Relaxed structures from a DFT study of the etch step (*As)(*Br)InBr2 → the surface without it + InBr3(g) (InBr3 leaving; once the site has reacted with 3 Br2) on bare InAs(110)

They can include metastable forms and reference structures, such as a clean host or a free molecule. Learned potentials proposed many of the starting structures, and made any amorphous part.

A slab (As30Br2In30), relaxed in r2SCAN+rVV10 with the first 24 atoms held:
62
Lattice="12.9027 0 0 0 12.1648 0 0 0 22.5" pbc="T T F"
As 2.15 1.718 6.001
As 6.451 1.719 6
As 10.752 1.718 6.001
As 2.151 7.801 6
As 6.451 7.801 6
As 10.752 7.801 6
In 0 0.429 6.723
In 4.301 0.43 6.723
In 8.601 0.43 6.723
In 0 6.512 6.723
In 4.301 6.512 6.723
In 8.602 6.512 6.723
In 2.15 3.001 8.326
In 6.451 3 8.326
In 10.753 3.001 8.326
In 2.151 9.083 8.326
In 6.451 9.083 8.326
In 10.752 9.083 8.326
As 0 4.536 8.421
As 4.301 4.535 8.42
As 8.602 4.535 8.42
As 0 10.617 8.421
As 4.301 10.618 8.421
As 8.602 10.618 8.421
As 6.448 1.489 10.496
As 2.142 1.542 10.559
As 10.764 1.535 10.563
In 0.006 6.066 10.574
In 4.294 6.095 10.566
In 8.604 6.097 10.56
As 2.141 7.639 10.566
As 6.449 7.65 10.584
As 10.766 7.631 10.557
In 0.006 12.137 10.585
In 4.269 12.145 10.577
In 8.625 12.147 10.564
In 6.431 3.085 12.58
As 0.027 4.51 12.704
As 8.616 4.529 12.69
As 4.274 4.559 12.719
As 0.014 10.615 12.748
As 8.602 10.578 12.695
As 4.297 10.663 12.732
In 2.175 2.946 12.815
In 10.769 3.003 12.781
In 2.182 9.072 12.819
In 10.775 9.054 12.809
In 6.404 9.076 12.855
In 0.014 0.439 14.445
In 8.82 0.354 14.392
In 0.008 6.494 14.395
In 8.578 6.481 14.414
In 4.31 6.511 14.464
As 6.393 1.394 14.636
In 4.003 0.038 14.857
As 2.14 7.79 15.146
As 10.747 7.758 15.121
As 2.104 1.788 15.183
As 10.793 1.785 15.17
As 6.466 7.799 15.173
Br 6.557 3.06 16.32
Br 4.361 10.704 16.849

A slab (As30Br2In30), relaxed in r2SCAN+rVV10 with the first 24 atoms held:
62
Lattice="12.9027 0 0 0 12.1648 0 0 0 25" pbc="T T F"
As 2.15 1.718 6.001
As 6.451 1.719 6
As 10.752 1.718 6.001
As 2.151 7.801 6
As 6.451 7.801 6
As 10.752 7.801 6
In 0 0.429 6.724
In 4.301 0.43 6.723
In 8.601 0.43 6.723
In 0 6.512 6.723
In 4.301 6.512 6.723
In 8.602 6.512 6.723
In 2.15 3.001 8.326
In 6.451 3 8.326
In 10.753 3.001 8.326
In 2.151 9.083 8.326
In 6.451 9.083 8.326
In 10.752 9.083 8.326
As 0 4.536 8.421
As 4.301 4.535 8.42
As 8.602 4.535 8.42
As 0 10.617 8.421
As 4.301 10.618 8.421
As 8.602 10.618 8.421
As 6.448 1.489 10.495
As 2.142 1.542 10.559
As 10.764 1.534 10.563
In 0.006 6.067 10.574
In 4.295 6.096 10.565
In 8.602 6.098 10.561
As 2.142 7.641 10.568
As 10.764 7.632 10.559
As 6.449 7.652 10.587
In 0.006 12.136 10.585
In 4.269 12.145 10.576
In 8.625 12.147 10.565
In 6.428 3.079 12.582
As 0.026 4.512 12.704
As 8.613 4.526 12.688
As 4.274 4.557 12.717
As 0.014 10.616 12.75
As 8.601 10.581 12.698
As 4.298 10.667 12.735
In 2.173 2.948 12.815
In 10.769 3.005 12.78
In 2.184 9.075 12.821
In 10.773 9.056 12.811
In 6.404 9.078 12.86
In 0.013 0.44 14.445
In 8.821 0.357 14.398
In 0.005 6.495 14.396
In 8.576 6.477 14.413
In 4.308 6.508 14.463
As 6.392 1.396 14.644
In 3.999 0.039 14.861
As 2.139 7.789 15.146
As 10.743 7.758 15.121
As 2.102 1.79 15.183
As 10.793 1.789 15.17
As 6.464 7.795 15.172
Br 6.557 3.07 16.32
Br 4.347 10.701 16.852

A slab (As30Br4In30), relaxed in r2SCAN+rVV10 with the first 24 atoms held:
64
Lattice="12.9027 0 0 0 12.1648 0 0 0 25" pbc="T T F"
As 2.15 1.718 6.001
As 6.451 1.719 6
As 10.752 1.718 6.001
As 2.151 7.801 6
As 6.451 7.801 6
As 10.752 7.801 6
In 0 0.429 6.724
In 4.301 0.43 6.723
In 8.601 0.43 6.723
In 0 6.512 6.723
In 4.301 6.512 6.723
In 8.602 6.512 6.723
In 2.15 3.001 8.326
In 6.451 3 8.326
In 10.753 3.001 8.326
In 2.151 9.083 8.326
In 6.451 9.083 8.326
In 10.752 9.083 8.326
As 0 4.536 8.421
As 4.301 4.535 8.42
As 8.602 4.535 8.42
As 0 10.617 8.421
As 4.301 10.618 8.421
As 8.602 10.618 8.421
As 2.147 1.477 10.497
As 6.465 1.488 10.502
As 10.748 1.535 10.563
In 4.311 6.119 10.557
In 8.606 6.082 10.57
In 12.891 6.087 10.568
As 2.14 7.646 10.574
As 10.749 7.639 10.56
As 6.467 7.655 10.584
In 4.312 12.123 10.595
In 8.63 12.119 10.595
In 12.873 12.127 10.585
In 2.162 3.112 12.543
In 6.447 3.07 12.589
As 8.614 4.54 12.722
As 12.864 4.515 12.685
As 4.312 4.583 12.711
As 4.314 10.62 12.749
As 12.891 10.568 12.727
In 10.723 2.945 12.813
In 10.704 9.038 12.832
As 8.603 10.648 12.754
In 2.183 9.048 12.855
In 6.475 9.066 12.868
In 12.658 0.336 14.439
In 0.005 6.461 14.416
In 4.307 6.502 14.493
In 8.579 6.491 14.469
As 2.156 1.454 14.625
As 6.532 1.438 14.673
In 8.853 0.056 14.872
In 4.358 12.108 14.921
As 10.748 1.831 15.225
As 2.13 7.766 15.169
As 6.451 7.801 15.2
As 10.763 7.75 15.152
Br 2.014 3.074 16.341
Br 6.51 3.069 16.388
Br 8.622 10.665 16.832
Br 4.129 10.834 17.041

A slab (As30Br4In30), relaxed in r2SCAN+rVV10 with the first 24 atoms held:
64
Lattice="12.9027 0 0 0 12.1648 0 0 0 25" pbc="T T F"
As 2.15 1.718 6.001
As 6.451 1.719 6
As 10.752 1.718 6.001
As 2.151 7.801 6
As 6.451 7.801 6
As 10.752 7.801 6
In 0 0.429 6.724
In 4.301 0.43 6.723
In 8.601 0.43 6.723
In 0 6.512 6.723
In 4.301 6.512 6.723
In 8.602 6.512 6.723
In 2.15 3.001 8.326
In 6.451 3 8.326
In 10.753 3.001 8.326
In 2.151 9.083 8.326
In 6.451 9.083 8.326
In 10.752 9.083 8.326
As 0 4.536 8.421
As 4.301 4.535 8.42
As 8.602 4.535 8.42
As 0 10.617 8.421
As 4.301 10.618 8.421
As 8.602 10.618 8.421
As 2.182 1.454 10.483
As 6.421 1.453 10.482
In 4.304 6.142 10.546
In 8.575 6.113 10.547
As 10.753 7.621 10.546
As 10.753 1.516 10.558
In 0.025 6.108 10.553
As 2.159 7.699 10.613
As 6.443 7.705 10.618
In 8.611 12.131 10.58
In 12.895 12.131 10.58
In 4.301 12.002 10.672
In 2.196 3.059 12.541
In 6.407 3.06 12.538
As 0.006 4.508 12.648
As 8.597 4.507 12.641
As 4.301 4.599 12.713
As 0.02 10.528 12.699
As 8.583 10.529 12.699
In 10.754 2.995 12.756
In 10.754 8.984 12.825
In 2.34 9.179 12.888
In 6.262 9.18 12.899
As 4.3 10.954 13.05
In 8.817 0.291 14.385
In 12.689 0.29 14.385
In 0.046 6.424 14.413
In 8.547 6.416 14.408
In 4.296 6.517 14.511
As 2.093 1.571 14.783
As 6.51 1.573 14.782
As 10.747 7.664 15.119
As 10.752 1.793 15.185
As 2.128 7.785 15.157
As 6.47 7.781 15.16
In 4.304 0.727 16.118
Br 1.319 3.358 16.165
Br 7.285 3.358 16.166
Br 4.311 10.474 16.74
Br 4.297 2.107 18.194

A slab (As30Br6In30), relaxed in r2SCAN+rVV10 with the first 24 atoms held:
66
Lattice="12.9027 0 0 0 12.1648 0 0 0 25" pbc="T T F"
As 2.15 1.718 6.001
As 6.451 1.719 6
As 10.752 1.718 6.001
As 2.151 7.801 6
As 6.451 7.801 6
As 10.752 7.801 6
In 0 0.429 6.724
In 4.301 0.43 6.723
In 8.601 0.43 6.723
In 0 6.512 6.723
In 4.301 6.512 6.723
In 8.602 6.512 6.723
In 2.15 3.001 8.326
In 6.451 3 8.326
In 10.753 3.001 8.326
In 2.151 9.083 8.326
In 6.451 9.083 8.326
In 10.752 9.083 8.326
As 0 4.536 8.421
As 4.301 4.535 8.42
As 8.602 4.535 8.42
As 0 10.617 8.421
As 4.301 10.618 8.421
As 8.602 10.618 8.421
As 6.46 1.419 10.447
As 2.182 1.418 10.467
As 10.73 1.479 10.532
In 4.333 6.193 10.5
In 12.88 6.159 10.514
In 8.575 6.106 10.559
As 2.15 7.698 10.625
As 6.467 7.73 10.621
As 10.722 7.674 10.591
In 8.615 12.061 10.618
In 12.873 12.106 10.626
In 4.332 12.003 10.671
In 2.246 3.111 12.436
As 12.864 4.406 12.474
As 4.421 4.529 12.547
In 6.48 2.889 12.596
As 8.59 4.489 12.634
In 10.701 2.901 12.752
In 2.312 9.341 12.781
As 8.589 10.603 12.841
As 12.885 10.635 12.836
In 10.763 9.026 12.905
In 6.294 9.212 12.893
As 4.329 10.985 13.07
In 12.726 6.115 14.376
In 8.584 6.365 14.434
In 8.541 0.503 14.476
In 4.653 6.248 14.453
As 2.197 7.308 14.591
In 12.626 0.297 14.724
As 1.957 1.785 14.723
As 6.147 1.56 14.877
As 10.615 1.871 15.197
As 10.778 7.611 15.196
As 6.536 7.804 15.191
Br 1.214 3.622 16.1
Br 6.743 3.596 16.078
In 3.143 0.445 16.71
Br 4.669 10.641 16.677
Br 1.982 7.998 16.826
Br 0.67 11.489 17.076
Br 3.672 1.968 18.583

A slab (As30Br6In30), relaxed in r2SCAN+rVV10 with the first 24 atoms held:
66
Lattice="12.9027 0 0 0 12.1648 0 0 0 25" pbc="T T F"
As 2.15 1.718 6.001
As 6.451 1.719 6
As 10.752 1.718 6.001
As 2.151 7.801 6
As 6.451 7.801 6
As 10.752 7.801 6
In 0 0.429 6.724
In 4.301 0.43 6.723
In 8.601 0.43 6.723
In 0 6.512 6.723
In 4.301 6.512 6.723
In 8.602 6.512 6.723
In 2.15 3.001 8.326
In 6.451 3 8.326
In 10.753 3.001 8.326
In 2.151 9.083 8.326
In 6.451 9.083 8.326
In 10.752 9.083 8.326
As 0 4.536 8.421
As 4.301 4.535 8.42
As 8.602 4.535 8.42
As 0 10.617 8.421
As 4.301 10.618 8.421
As 8.602 10.618 8.421
In 4.298 0.035 10.53
In 8.631 6.142 10.509
In 12.876 6.145 10.516
As 2.124 1.509 10.552
As 6.479 1.508 10.583
As 10.764 1.512 10.561
In 4.292 6.091 10.573
As 6.448 7.64 10.561
As 2.152 7.654 10.568
As 10.751 7.713 10.599
In 8.638 12.108 10.606
In 12.89 12.09 10.608
As 4.307 10.445 12.516
In 6.404 3.174 12.634
As 8.622 4.559 12.57
As 12.871 4.561 12.569
In 2.097 3.041 12.701
As 4.232 4.591 12.723
In 10.753 3.013 12.756
As 0.019 10.59 12.799
As 8.601 10.567 12.781
In 2.112 8.941 12.918
In 6.487 8.936 12.898
In 10.779 8.986 12.985
In 12.9 0.481 14.406
Br 4.326 11.928 14.408
In 8.842 0.361 14.458
In 8.581 6.289 14.524
In 0.072 6.222 14.575
In 4.324 6.309 14.731
As 2.057 1.954 15.136
As 6.763 2.003 15.091
As 10.817 1.817 15.154
As 10.78 7.561 15.221
As 2.144 7.698 15.217
As 6.491 7.715 15.201
Br 8.097 3.799 16.11
Br 0.699 3.741 16.175
Br 4.282 4.597 16.997
In 5.356 2.237 17.406
Br 3.706 0.444 17.907
Br 6.918 2.409 19.319

A slab (As30Br6In30), relaxed in r2SCAN+rVV10 with the first 24 atoms held:
66
Lattice="12.9027 0 0 0 12.1648 0 0 0 25" pbc="T T F"
As 2.15 1.718 6.001
As 6.451 1.719 6
As 10.752 1.718 6.001
As 2.151 7.801 6
As 6.451 7.801 6
As 10.752 7.801 6
In 0 0.429 6.724
In 4.301 0.43 6.723
In 8.601 0.43 6.723
In 0 6.512 6.723
In 4.301 6.512 6.723
In 8.602 6.512 6.723
In 2.15 3.001 8.326
In 6.451 3 8.326
In 10.753 3.001 8.326
In 2.151 9.083 8.326
In 6.451 9.083 8.326
In 10.752 9.083 8.326
As 0 4.536 8.421
As 4.301 4.535 8.42
As 8.602 4.535 8.42
As 0 10.617 8.421
As 4.301 10.618 8.421
As 8.602 10.618 8.421
In 4.312 0.043 10.51
In 8.629 6.127 10.527
In 12.865 6.125 10.528
As 2.125 1.501 10.572
As 6.484 1.514 10.559
As 10.747 1.526 10.562
In 4.309 6.104 10.562
As 2.14 7.639 10.566
As 6.46 7.655 10.567
As 10.746 7.708 10.606
In 8.629 12.1 10.609
In 12.856 12.105 10.611
As 4.277 10.417 12.451
In 2.205 3.176 12.603
As 8.64 4.533 12.58
As 12.877 4.534 12.602
In 6.503 3.024 12.728
As 4.38 4.596 12.723
In 10.755 2.966 12.803
As 8.613 10.643 12.828
As 12.861 10.636 12.797
In 2.036 9.001 12.87
In 6.529 9.012 12.873
In 10.745 9.002 12.985
Br 4.245 12 14.257
In 8.603 0.522 14.485
In 8.551 6.24 14.539
In 0.037 6.279 14.538
In 4.307 6.544 14.484
In 12.708 0.305 14.679
As 1.915 1.975 15.072
As 10.694 1.842 15.2
As 6.45 1.911 15.154
As 10.74 7.567 15.224
As 2.117 7.755 15.181
As 6.497 7.761 15.179
Br 0.776 3.822 16.199
Br 7.641 3.8 16.211
Br 0.534 11.031 16.88
In 2.408 0.692 17.421
Br 4.548 11.675 17.816
Br 1.591 1.973 19.364

A slab (As30Br6In30), relaxed in r2SCAN+rVV10 with the first 24 atoms held:
66
Lattice="12.9027 0 0 0 12.1648 0 0 0 25" pbc="T T F"
As 2.15 1.718 6.001
As 6.451 1.719 6
As 10.752 1.718 6.001
As 2.151 7.801 6
As 6.451 7.801 6
As 10.752 7.801 6
In 0 0.429 6.724
In 4.301 0.43 6.723
In 8.601 0.43 6.723
In 0 6.512 6.723
In 4.301 6.512 6.723
In 8.602 6.512 6.723
In 2.15 3.001 8.326
In 6.451 3 8.326
In 10.753 3.001 8.326
In 2.151 9.083 8.326
In 6.451 9.083 8.326
In 10.752 9.083 8.326
As 0 4.536 8.421
As 4.301 4.535 8.42
As 8.602 4.535 8.42
As 0 10.617 8.421
As 4.301 10.618 8.421
As 8.602 10.618 8.421
In 4.312 0.046 10.507
In 8.629 6.126 10.528
In 12.865 6.123 10.531
As 2.124 1.503 10.574
As 6.484 1.517 10.56
As 10.746 1.529 10.563
In 4.307 6.103 10.562
As 2.139 7.638 10.566
As 6.459 7.652 10.564
As 10.746 7.706 10.606
In 8.63 12.102 10.608
In 12.855 12.107 10.61
As 4.276 10.414 12.44
In 2.204 3.174 12.609
As 8.638 4.54 12.586
As 12.878 4.537 12.608
In 6.503 3.027 12.731
As 4.377 4.598 12.727
In 10.752 2.971 12.804
As 8.615 10.644 12.826
As 12.859 10.638 12.796
In 2.034 9 12.872
In 6.529 9.012 12.869
In 10.746 9.002 12.985
Br 4.249 12.017 14.227
In 8.602 0.521 14.484
In 8.552 6.249 14.544
In 0.039 6.282 14.545
In 4.307 6.549 14.486
In 12.702 0.304 14.679
As 1.914 1.967 15.073
As 10.691 1.845 15.198
As 6.45 1.91 15.154
As 10.742 7.573 15.229
As 2.117 7.761 15.189
As 6.496 7.767 15.182
Br 0.777 3.807 16.209
Br 7.641 3.797 16.213
Br 0.501 11.04 16.891
In 2.424 0.661 17.409
Br 4.519 11.554 17.775
Br 1.693 1.971 19.368

A slab (As30Br3In29), relaxed in r2SCAN+rVV10 with the first 24 atoms held:
62
Lattice="12.9027 0 0 0 12.1648 0 0 0 25" pbc="T T F"
As 2.15 1.718 6.001
As 6.451 1.719 6
As 10.752 1.718 6.001
As 2.151 7.801 6
As 6.451 7.801 6
As 10.752 7.801 6
In 0 0.429 6.724
In 4.301 0.43 6.723
In 8.601 0.43 6.723
In 0 6.512 6.723
In 4.301 6.512 6.723
In 8.602 6.512 6.723
In 2.15 3.001 8.326
In 6.451 3 8.326
In 10.753 3.001 8.326
In 2.151 9.083 8.326
In 6.451 9.083 8.326
In 10.752 9.083 8.326
As 0 4.536 8.421
As 4.301 4.535 8.42
As 8.602 4.535 8.42
As 0 10.617 8.421
As 4.301 10.618 8.421
As 8.602 10.618 8.421
In 4.301 0.041 10.524
In 8.632 6.135 10.521
In 12.874 6.134 10.523
As 2.124 1.513 10.564
As 6.478 1.513 10.563
As 10.753 1.523 10.559
In 4.301 6.08 10.575
As 2.151 7.642 10.56
As 6.452 7.641 10.56
As 10.753 7.712 10.607
In 8.629 12.106 10.602
In 12.876 12.106 10.602
As 4.302 10.422 12.486
As 8.609 4.541 12.575
As 12.898 4.541 12.578
In 2.138 3.037 12.727
In 6.465 3.039 12.725
As 4.301 4.546 12.715
In 10.753 3.028 12.758
As 8.626 10.636 12.815
As 12.878 10.636 12.815
In 2.06 8.996 12.861
In 6.542 8.995 12.862
In 10.752 9 12.989
In 8.666 0.533 14.439
In 12.841 0.532 14.441
Br 4.304 11.906 14.38
In 0.042 6.246 14.537
In 8.558 6.241 14.538
In 4.301 6.505 14.453
As 2.098 1.893 15.147
As 6.507 1.895 15.144
As 10.754 1.866 15.155
As 10.751 7.555 15.225
As 2.119 7.737 15.165
As 6.484 7.736 15.166
Br 0.911 3.783 16.212
Br 7.694 3.787 16.21
